Calculated properties

ordered Si₀.₅Ge₀.₂₅Sn₀.₂₅ (space group No. 44), Sb_Sn, 1/8 substitution
functional: DFT-HSE06
electronic density of states near the Fermi level (within about 0.4 eV): 0.168 states/eV per atom